Simulation summary

r²SCAN gives Cu2NaSbS4 (I-42m) a mass density of 3.836 g/cc, an average distance from each atom to its closest neighbor of 2.379 Å, a lattice parameter along the a axis of 5.804 Å, a cell parameter along the c axis of 10.28 Å and a mean bond length between the Na site and its 4 nearest neighbours of 2.684 Å.
PBEsol gives W3ReO12 (Im-3m) a mass density of 7.045 g/cc, an average distance from each atom to its closest neighbor of 1.890 Å, a lattice parameter along the a axis of 7.596 Å and a mean bond length between the W site and its 6 nearest neighbours of 1.906 Å.
r²SCAN predicts that HgInCsSe2 (Cmme) has a mass density of 5.559 g/cc, an average distance from each atom to its closest neighbor of 2.969 Å, a lattice parameter along the a axis of 6.058 Å, a b of 15.45 Å, a cell parameter along the c axis of 7.738 Å and a mean bond length between the Hg site and its 4 nearest neighbours of 2.735 Å.
r²SCAN+rVV10 predicts that CdGe2O2Cl2 (C2/m) has a mass density of 4.491 g/cc, an average distance from each atom to its closest neighbor of 2.182 Å, a lattice parameter along the a axis of 12.46 Å, a b of 3.499 Å, a cell parameter along the c axis of 7.796 Å and a lattice angle β of the conventional cell of 128.4 degrees.